Computed values

r²SCAN+rVV10 run on TaMoCo₅Ni [P4/mmm] finished: volume = 11.5 Å³ per atom
rVV10 run on C₆H₂Cl₂O₄ [P2₁/c] finished: lowest Γ-point phonon frequency excluding acoustic modes (imaginary reported as negative) = 70.11 cm-1
rev-vdW-DF2 run on In₂SeS [Cm] finished: average electron effective mass = 0.25 m₀
PET-OMat-S (machine-learned potential) run on MgHg₇S₄Se₄ [P3m1] finished: volume = 28.4 Å³ per atom
vdW-DF2 run on Ir₂NiCu₂Al₅ [Cm], lattice fixed to that of Co₂NiCu₂Al₅ finished: density of electronic states g(E) within roughly 0.2 eV on either side of the Fermi level = 0.354 states/eV per atom
PET-OMat-S (machine-learned potential) run on MnNi₇ [R-3m] finished: arithmetic mean of the Voigt and Reuss shear moduli = 91.76 GPa, VRH Young's modulus = 237.6 GPa, Γ-point frequency of the computational cell's topmost phonon branch = 304.3 cm-1, Voigt-Reuss-Hill Poisson ratio ν_VRH = 0.295, longitudinal sound speed in the polycrystalline material = 5.998 km s⁻¹, transverse sound velocity vt of the polycrystalline aggregate = 3.237 km s⁻¹
HSE06 hybrid DFT run on chalcopyrite AgInSe₂, under biaxial strain of +0.5% in the (110) plane finished: a-axis lattice constant = 6.166 angstrom, c-axis lattice parameter = 11.96 angstrom, density = 5.562 g/cm³, average nearest-neighbour interatomic distance = 2.624 angstrom, d_min(Ag–first shell) = 2.678 angstrom, longest Ag bond length in the first coordination shell = 2.681 angstrom [lab value: unstrained AgInSe2 (I-42d): a = 6.09 Å (298 K); unstrained AgInSe2 (chalcopyrite, I-42d): density = 5.81 g/cm³ (X-ray)]
GGA-PBEsol run on ScNb₄Fe₅ [P4/mmm], [100] axis strained uniaxially by +2.4% finished: volume = 14.1 Å³ per atom
r2SCAN meta-GGA run on L12 Pt3Sn [Pm-3m], +2% uniaxial strain along [111] finished: density of electronic states g(E) within roughly 0.2 eV on either side of the Fermi level = 0.290 states/eV per atom, mean Fermi velocity ⟨vF⟩ = 3.130 10⁵ m/s, energy difference ΔE with respect to the unstrained lattice = 3.789 meV/atom, uniaxial stress σ (positive in tension) = 3.786 GPa
HSE06 hybrid DFT run on BaMgBiTaO₆ [F-43m] finished: calculated lowest direct bandgap = 2.565 eV
MACE-MPA-0 (machine-learned potential) run on ScPt₂Zn₂ [P4/mmm], lattice fixed to that of LaPt₂Zn₂ finished: elastic stiffness c11 = 91.38 GPa, elastic stiffness c12 = 10.01 GPa, elastic stiffness c13 = 55.24 GPa, elastic stiffness c33 = 181.8 GPa, elastic stiffness c44 = -8.37 GPa
GLLB-SC run on CuAlTe₂ [I-42d] finished: average electron effective mass = 0.13 m₀
WC run on YSc5SiSe3S2 [Cm] finished: density of electronic states g(E) within roughly 0.4 eV on either side of the Fermi level = 0.461 states/eV per atom
GGA-PBEsol run on Sr4ZnCdGe4O2S12 [P-4] finished: elastic stiffness c33 = 81.37 GPa, elastic stiffness c44 = 18.25 GPa, Voigt-Reuss-Hill Poisson ratio ν_VRH = 0.302, longitudinal sound speed in the polycrystalline material = 4.489 km s⁻¹, transverse sound velocity vt of the polycrystalline aggregate = 2.393 km s⁻¹, ΘD (elastic) = 279.9 K
r2SCAN meta-GGA run on SnSiC₄P₈ [P-43m] finished: ΔHf = 1.42 eV/atom
GAM run on Ag₂UF₆ [P-62m] finished: ΔHf = -2.69 eV/atom
PET-OMat-S (machine-learned potential) run on Pb₂RuTaO₆ [P4/mmm], under biaxial strain of +1% in the (110) plane finished: energy difference ΔE with respect to the unstrained lattice = 1.984 meV/atom, mean in-plane stress σ∥ (positive = tensile) = 2.409 GPa
r2SCAN meta-GGA run on CdHg₃Te₄ [Pmn2₁], under biaxial strain of -1.5% in the (001) plane finished: a-axis lattice constant = 9.148 angstrom, unit-cell parameter b = 7.913 angstrom, c-axis lattice parameter = 7.711 angstrom, density = 7.287 g/cm³, average nearest-neighbour interatomic distance = 2.825 angstrom, d_min(Te–first shell) = 2.822 angstrom
PET-OMat-S (machine-learned potential) run on Ni₉ZnGa₂ [P4/mmm] finished: elastic stiffness c44 = 107.3 GPa, Voigt-Reuss-Hill Poisson ratio ν_VRH = 0.324, longitudinal sound speed in the polycrystalline material = 5.519 km s⁻¹, transverse sound velocity vt of the polycrystalline aggregate = 2.815 km s⁻¹, ΘD (elastic) = 417.3 K
r2SCAN meta-GGA run on In₂ScN₃ [P3m1] finished: density = 5.754 g/cm³, average nearest-neighbour interatomic distance = 2.134 angstrom, a-axis lattice constant = 3.550 angstrom, c-axis lattice parameter = 16.74 angstrom, average distance from the Sc site to its 4 nearest neighbors = 2.116 angstrom
r2SCAN meta-GGA run on ilmenite-type ZnGeO₃ [R-3] finished: average electron effective mass = 0.25 m₀
MACE-MPA-0 (machine-learned potential) run on In₅Ga₂BN₈ [P3m1] finished: lowest Γ-point phonon frequency excluding acoustic modes (imaginary reported as negative) = -248.4 cm-1
GGA-PBEsol run on NiTa2F12 [P-1] finished: largest atomic spin magnetic moment = 1.763 μB
PBEsol+DMFT run on RuZrNbN2 [R3m] finished: highest long-lived on-site d-electron moment in the paramagnetic (PM) phase = 0.158 μB, maximum equal-time d-shell moment = 1.685 μB, quasiparticle mass enhancement = 1.124